Computed values

Crystal; Symmetry; Case; Theory; Remark; Result
NbTa2HfC4; C2/m; -; BLYP; -; density of states N(E) averaged over approximately E_F ± 0.4 eV 0.312 states/eV per atom
Fe3PtPdNi; Pm; -; EAM (force field); -; atomic volume 12.4 A^3/atom
(100) ordered TiSi0.5Ge0.5 surface; Pmn21; 7.3 Å film; rSCAN; -; density of states N(E) averaged over approximately E_F ± 0.2 eV 0.611 states/eV per atom
(11-20) wurtzite AlSb surface; P63mc; 8.7 Å film; RPBE; doubtful: it includes the strain energy of another functional's geometry; surface energy 0.39 J m⁻²